| Formula | Symmetry | Method | E − E(Pmc21 ordering) [meV atom⁻¹] |
|---|---|---|---|
| MgSe2Zn | Cm | GGA-PBEsol | 6.346 |